Calculated properties

Within AM05, BaTa$_{2}$O$_{6}$ (barium metatantalate) in P$\bar{3}$1m, trigonal (remark: doubtful) is found to have a m$_{e}$* of 2.01 m_e.
Pb6STe2Se3 in C2/m was studied in DFT (LDA) (remark: doubtful), where its m$_{e}$* equals 0.12 m_e.
In$_{2}$GaAl$_{2}$As$_{5}$ in C2, monoclinic was studied in DFT-r2SCAN, where its m$_{e}$* equals 0.08 m_e.
MgIn$_{2}$Po$_{4}$ in I$\bar{4}$2m, tetragonal was studied in EV93, where its m$_{e}$* equals 0.05 m_e.
Within DFT (LDA), an isolated sheet of InGa$_{5}$Se$_{5}$S in Cm, monoclinic (1 layer) is found to have a m$_{e}$* of 0.15 m_e.
Within MVS, CdHg$_{5}$Te$_{6}$ in P31m, trigonal is found to have a m$_{e}$* of 0.10 m_e.
Within r2SCAN+SOC, CsVCl6 in F-43m (remark: doubtful) is found to have a m$_{e}$* of 3.45 m_e.
Within DFT-PBEsol, Ca$_{2}$ScTaO$_{6}$ in Fm$\bar{3}$m, cubic is found to have a m$_{e}$* of 0.53 m_e.